Simulation summary

DD-RSH-CAM gives a C interstitial defect (C_i) in gallium monoarsenide (remark: a lower state may be missing; spin-orbit coupling matters here, and is left out; this method missed its lab check) a (+/0) thermodynamic transition level above the valence band edge of 0.59 eV, a (+/0) thermodynamic transition level below the conduction band edge of 0.98 eV, a (0/−) thermodynamic transition level above the valence band edge of 1.07 eV and a (0/−) thermodynamic transition level below the conduction band edge of 0.50 eV.
DD-RSH-CAM gives Al-site Ta (Ta_Al) in monoclinic Al3YN4 (Cm) (chemically ordered alloy, 2a site, 4 N neighbors, mean bond length 1.95 Å) (remark: spin-orbit coupling matters here, and is left out; less sure for a partly filled d or f shell) a (2+/+) thermodynamic transition level above the valence band edge of 3.34 eV, a (2+/+) thermodynamic transition level below the conduction band edge of 0.93 eV, a (+/0) thermodynamic transition level above the valence band edge of 3.81 eV and a (+/0) thermodynamic transition level below the conduction band edge of 0.46 eV.
HSE06 gives the Si-F pair (Si_Hf–F_O) in m-hafnium(IV) oxide (lowest-energy configuration for each charge state) (remark: not checked against measurements) a (+/0) thermodynamic transition level above the valence band edge of 4.73 eV, a pressure coefficient of the (+1/0) charge transition level with respect to the valence band edge of 27 meV/GPa and a pressure dependence of the (+1/0) level depth below EC, d(EC − ET)/dP of -27 meV/GPa.
G₀W₀@r2SCAN + r2SCAN+rVV10 relaxation energies gives W-site Ga (Ga_W) in 2H-tungsten(IV) selenide (remark: a charge may not be stable; a doubtful quasiparticle; not converged with the cell's size; not checked against measurements) a (2−/3−) thermodynamic transition level above the valence band edge of 1.68 eV.
HSE06 gives Nb-site Cr (Cr_Nb) in trigonal lithium metaniobate (remark: less sure for a partly filled d or f shell; a charge may not be stable; the host's gap is unsure; this method missed its lab check) a (+/0) thermodynamic transition level above the valence band edge of 1.87 eV, a (+/0) thermodynamic transition level below the conduction band edge of 3.36 eV, a (0/−) thermodynamic transition level above the valence band edge of 2.07 eV, a (0/−) thermodynamic transition level below the conduction band edge of 3.16 eV, a (−/2−) thermodynamic transition level above the valence band edge of 2.27 eV and a (−/2−) thermodynamic transition level below the conduction band edge of 2.96 eV.
r2SCAN+rVV10 with HSE06 band edges gives interstitial Pt in zinc-blende InP (F-43m) (remark: a lower state may be missing; spin-orbit coupling matters here, and is left out; less sure for a partly filled d or f shell; a charge may not be stable) a (2+/+) thermodynamic transition level above the valence band edge of 0.02 eV and a (2+/+) thermodynamic transition level below the conduction band edge of 1.39 eV.
r2SCAN+rVV10 with HSE06 band edges gives Mo-site Bi (Bi_Mo) in molybdenite (moly disulfide) (P6_3/mmc) (remark: not converged with the cell's size; spin-orbit coupling matters here, and is left out; a charge may not be stable; this method missed its lab check) a (+/0) thermodynamic transition level above the valence band edge of 0.00 eV and a (+/0) thermodynamic transition level below the conduction band edge of 1.48 eV.
PBEsol on r2SCAN geometries gives one Na atom inserted into a silicon-rich a-SiN:H network containing 13% hydrogen (mean of per-cell minimum-energy sites) (remark: not checked against measurements; the glass is a bond-switching model; charge or spin leaves the guest in some cells) a (+/0) thermodynamic transition level above the valence band edge of 1.74 eV.
HISS predicts that Zn-site Ag (Ag_Zn) in zinc monoxide (total magnetic moment 1 μB for q = 0 and 0 μB for q = -1) (remark: this method missed its lab check) has a (0/−) thermodynamic transition level above the valence band edge of 1.50 eV and a (0/−) thermodynamic transition level below the conduction band edge of 1.97 eV. In the lab, ZnO (P63mc) shows a defect level above the valence band of 0.2 eV (for Ag, acceptor, photoluminescence) and a defect level below the conduction band of 0.23 eV (for Ag, acceptor).
DD-r2SCAN predicts that O-site N (N_O) in quartz (silicon(IV) oxide) (P3_221) (lowest-energy configuration for each charge state) (remark: not checked against measurements) has a (+/0) thermodynamic transition level above the valence band edge of 3.06 eV, a pressure coefficient of the (+1/0) charge transition level with respect to the valence band edge of -2 meV/GPa and a pressure dependence of the (+1/0) level depth below EC, d(EC − ET)/dP of 131 meV/GPa.
HSE06 predicts that interstitial oxygen in amorphous gallium zinc oxide (Ga:Zn = 1:2) (site with a peroxo group for q = 0, binding Ga (1.90 Å) and Zn (2.08 Å) through one O, and two Zn (1.92, 1.98 Å) through the other) (remark: a learned potential made the glass; not checked against measurements, and a related check on crystals missed; one site in one model) has a (0/2−) thermodynamic transition level above the valence band edge of 1.51 eV.
DD-r2SCAN predicts that a vacancy on the O sublattice (V_O) in monoclinic indium gallium zinc oxide (P2/m) (with an ordered cation distribution, O site with local environment 3 In + 1 Zn, mean neighbour distance 2.12 Å, net spin moment 1 μB when the charge is +1 and 0 μB when it is 0, in a metastable geometry when it is 0) (remark: one charge is never the lowest (negative U)) has a (+/0) thermodynamic transition level above the valence band edge of 3.12 eV and a (+/0) thermodynamic transition level below the conduction band edge of 0.96 eV.
r2SCAN with HSE06 band edges gives F on N's site in Si2ON2 (Cmc21) (remark: a charge may not be stable; the host's gap may be too narrow; the carriers probably lie mostly on the host's atoms) a (0/−) thermodynamic transition level above the valence band edge of 4.54 eV, a (0/−) thermodynamic transition level below the conduction band edge of 2.07 eV, a (−/2−) thermodynamic transition level above the valence band edge of 4.75 eV and a (−/2−) thermodynamic transition level below the conduction band edge of 1.86 eV.
G₀W₀@r2SCAN + r2SCAN relaxation energies gives O-site H (H_O) in C-type scandium sesquioxide (remark: the host's gap may be too narrow; the carriers probably lie mostly on the host's atoms; a doubtful quasiparticle; not converged with the cell's size; not checked against measurements) a (0/−) thermodynamic transition level above the valence band edge of 5.69 eV.
HISS predicts that O-site S (S_O) in c-diindium trioxide (total magnetic moment 0 μB for q = +2 and 1 μB for q = +1) (remark: one charge is never the lowest (negative U); this method missed its lab check) has a (2+/+) thermodynamic transition level above the valence band edge of 2.71 eV and a (2+/+) thermodynamic transition level below the conduction band edge of 0.84 eV.
G₀W₀@r2SCAN + r2SCAN relaxation energies gives a Ru interstitial defect (Ru_i) in CuAu-ordered AlGaAs2 (P-4m2) (alloy with an ordered atomic arrangement) (remark: a lower state may be missing; less sure for a partly filled d or f shell; not converged with the cell's size; not checked against measurements) a (2+/+) thermodynamic transition level above the valence band edge of 0.57 eV.